Calculated properties

Formula; Symmetry; Theory; Result
Y₂CuAu; Fm3̄m, no. 225; hybrid DFT (HSE06); wavenumber of the lowest-lying optical phonon at the Brillouin zone centre (negative if imaginary) 53.81 cm⁻¹
Y2ZrZn; P4mm; vdW-DF3-opt2; "density of states N(E) averaged over approximately E_F ± 0.2 eV 1.286 states/eV per atom; mean Fermi velocity ⟨v_F⟩ 2.251 10⁵ m/s"